Computed values

Formula & Symmetry & System & Functional & Remark & Result \\
\hline
ordered Zr$_{0.75}$Ti$_{0.25}$Si & Pm, monoclinic & Si-site Al (site 2 of 4), 1 out of 16 & DFT-PBEsol & - & D(E) averaged from about 0.4 eV below to about 0.4 eV above E$_{F}$ 0.356 states/eV per atom \\
Cu3Au-type MnPt$_{3}$ & - & (1 1 1) surface plane, slab thickness = 4.5 Å & DFT-PBEsol & - & D(E) averaged from about 0.2 eV below to about 0.2 eV above E$_{F}$ 1.121 states/eV per atom; largest atomic spin magnetic moment 3.941 μB \\
K & Im-3m & (111) surface, 21.2 Å film & revPBE & doubtful: the k-mesh, or the interpolation on it, may be too coarse & D(E) averaged from about 0.2 eV below to about 0.2 eV above E$_{F}$ 0.693 states/eV per atom \\
PbCl2-type BaCl$_{2}$ & - & (0 1 0) surface plane, slab thickness = 4.7 Å & HSE06@PBE & - & computed E$_{g}$ 7.09 eV \\
WC-type NbN & P-6m2 & neutral Nb vacancy, under -0.8% of biaxial strain in the (0001) plane, 36-atom cell & DFT-r2SCAN & - & D(E) averaged from about 0.4 eV below to about 0.4 eV above E$_{F}$ 0.178 states/eV per atom \\
MnZn & Pm$\bar{3}$m, cubic & (1 1 0) surface plane, slab thickness = 4.2 Å & WC & - & net magnetization 1.65 Bohr magnetons per atom \\
Si$_{3}$Sn$_{2}$C & P321, trigonal & - & DFT-PBEsol & - & formation enthalpy 0.21 eV/atom \\
HfTiN & Pmn2$_{1}$, orthorhombic & - & SevenNet-l3i5 (machine-learned potential) & - & formation enthalpy -1.30 eV/atom \\
NaNO$_{2}$ & Imm2, orthorhombic & (1 0 0) surface plane, slab thickness = 5.3 Å & DFT-r2SCAN & - & mean nearest-neighbour (NN) spacing 1.543 Å; slab thickness d between the centres of the outermost atoms 3.494 Å; minimum interatomic distance 1.264 Å \\
LaB$_{4}$C$_{2}$ & P4/mmm, tetragonal & neutral antisite B on the C sublattice, 28-atom simulation cell, with respect to the elemental phases & DFT (LDA) & - & energy of formation -2.31 eV \\
NiSi$_{2}$ & Fm$\bar{3}$m, cubic & neutral antisite Si on the Ni sublattice, supercell of 24 atoms, under silicon-rich conditions & DFT (LDA) & doubtful: it includes the strain energy of another functional's geometry & energy of formation 1.38 eV \\
Mg3Al2Si3N8 & Pm & - & DFT-PBEsol & - & formation enthalpy -1.22 eV/atom \\